First-principles data

When an aluminum atom occupying a silicon lattice site (Al_Si) in SiP2O7 [P63/m] (at the allowed chemical potentials that minimize its formation energy) is calculated with r2SCAN with HSE06 band edges (remark: further charges may be stable), the defect formation energy with E_F halfway between the VBM and CBM is -0.47 eV.
We ran r2SCAN with HSE06 band edges on Pr on Sr's site in SrAl2O4 [P21] (site 2a at 0.2 0 0.03) (remark: further charges may be stable) and found that its 300 K emission peak width (FWHM) for capture of a VBM hole by the 0 charge state is 0.65 eV.
We ran r2SCAN with HSE06 band edges on F on O's site in Ag2Mo2O7 [P-1] (site 2i at 0.17 0.05 0.67) (remark: further charges may be stable) and found that its N_unpaired (q = +1) is 0.00 and its N_unpaired (q = 0) is 1.
We ran r2SCAN on the (10-10) surface of hexagonal Sc3In [P63/mmc] (ending in ScIn over 2 Sc) and found that its local moment on the scandium atoms nearest the surface is 0.00 μB.
When F on O's site in K4(H2P2O7)2·H2O [C2/c] (site 4e at 0 0.5 0.25, in the growth that favours it most) is calculated with r2SCAN with HSE06 band edges, the defect formation energy with E_F halfway between the VBM and CBM is 0.88 eV.
We ran r2SCAN+rVV10 on the (001) surface of α-As2Te3 [C2/m] (ending in As over Te) and found that its surface LUMO depth below the bulk conduction band minimum is 0.14 eV and its isotropic surface stress f (tensile positive) is 0.1 N/m.
When the (10-14) surface of geikielite (MgTiO3) [R-3] (ending in O over 2 O, from the bulk band edges) is calculated with r2SCAN, the ionisation energy is 7.64 eV.
When AlSbSe4 [C2/m] is calculated with r2SCAN+rVV10, the total DOS at the Fermi energy calculated with SOC is 0.31 per eV per atom.